DFT results

Formula; Space group; Case; Method; Surface energy [J/m²]
HgBe3Te4; C2; (11-2) surface; r2SCAN; 0.32